{"formula": "ZrSn2GeO8", "sg": "Cmm2", "xc": "LDA", "average electron effective mass [m0]": 0.31}
{"formula": "lead zirconium oxide (PbZrO3)", "sg": "Amm2", "case": "biaxial ε_∥ = -1%, (001) plane", "xc": "vdW-DF", "average electron effective mass [m0]": 0.37}
{"formula": "ferroelectric orthorhombic hafnium dioxide", "case": "biaxial ε_∥ = -1.2%, (001) plane", "xc": "PBEsol", "average electron effective mass [m0]": 2.03}
{"formula": "In3Ga2AlAs6", "sg": "C2", "xc": "r²SCAN+D3(BJ)", "average electron effective mass [m0]": 0.05}